| Crystal | Symmetry | System | Method | Remark | Adsorption height of N relative to the highest film atom [Å] | Minimum distance between adsorbed N and its nearest Si neighbor [Å] |
|---|---|---|---|---|---|---|
| cubic cobalt silicide (CoSi) | P2_13 | freestanding 0.76-nm-thick (111)-oriented thin film, non-symmetric slab of 12 atomic layers, top terminated by Co at 0.71 Å above the next Si plane, ordered N adsorbate layer at 3 atoms/nm² on that face | DFT (r2SCAN) | magnetic here, unlike the bulk, perhaps spuriously | 0.75 | 1.81 |